First-principles data

monoclinic BiSbTe3 [C2/m] | PBE+D3(BJ) | ΔEf -0.18 eV per atom
monoclinic MoW3Se4S4 [Pm] | PET-OMat-S+D3(BJ) (machine-learned potential) | cell volume per atom 18.8 Å³/atom